Computed values

MgSc2N (P63/mmc) by TASK => electronic density of states near the Fermi level (within about 0.2 eV) 0.827 states/eV per atom
cubic NaRa2O6Br (Fm-3m) by r2SCAN (remark: doubtful: two programs disagree under PBEsol) => calculated band gap 1.3 eV
rhombohedral SrIrZnGa (R3m) by PET-OMat-S (machine-learned potential) => lowest optical phonon frequency at Γ (imaginary shown as negative) 70.87 1/cm
Sc3VO6 (R3) by HSE06 => max. atomic spin moment m_s 1.654 μB, ΔH_mix relative to V2O3 (R-3c) and Sc2O3 (R-3c) 10.93 meV per atom
MnNi2Ga (P4/mmm) by r2SCAN => electronic density of states near the Fermi level (within about 0.2 eV) 0.333 states/eV per atom, average Fermi velocity 5.565 10⁵ m/s, spin polarization ratio near the Fermi energy -19.79 %, max. atomic spin moment m_s 3.736 μB [observed: MnNi2Ga (L2_1, Fm-3m): ordered moment 3.86 μB (for Mn)]
tetragonal InTiPt6 (P4/mmm) by PBEsol => incompressibility 243 GPa
monoclinic Cd2Ge2AsP3 (C2) by HISS => mean atomic volume 23 Å^3/atom
rhombohedral ScAlO3 (R3c) by HSE06+BSE => electron–hole binding energy of the lowest direct excitonic state 0.927 eV, lowest dipole-allowed exciton energy 5.836 eV, BSE refractive index at 589 nm 2.060
cubic AcSCl (F-43m), (111) plane strained biaxially by -0.5% by PET-OMat-S (machine-learned potential) (remark: without LO-TO splitting) => highest-frequency Γ mode without LO–TO splitting 212 1/cm
Al5AsSb4 (R3m) by PBEsol => elastic constant C13 30.75 GPa, elastic constant C33 109.2 GPa, elastic constant C44 26.80 GPa, Poisson's ratio (Hill) 0.272, calculated Vickers hardness (empirical relation) 4.574 GPa, polycrystalline longitudinal elastic wave velocity v_l 4.825 km/s
monoclinic ordered Ga2Se2.5S0.5 (Cm) by HSE06+D3(BJ) => mean atomic volume 22 Å^3/atom
cubic Au4In7Sn (P-43m) by HSE06 => enthalpy of formation -0.3 eV per atom
Ga6Se5S (P3m1), at 1.5 GPa by evGW@r2SCAN => calculated band gap 2.1 eV
tetragonal Sc3InAlN5 (I4mm) by PBEsol (remark: doubtful: the gap is so narrow that the bands may be inverted) => electron effective mass 0.24 mₑ
orthorhombic Ga4AlP4Sb (Imm2), (001) plane strained biaxially by -1% by MACE-MPA-0 (machine-learned potential) (remark: without LO-TO splitting) => highest-frequency Γ mode without LO–TO splitting 420 1/cm
trigonal NaLiMgS2 (P3m1) by PBEsol on HSE06 bands+SOC => directionally averaged electron mobility at 300 K 107.6 cm2/V·s, basal-plane component of the electron mobility tensor at 300 K 113.7 cm2/V·s, μ_e along c at 300 K 95.32 cm2/V·s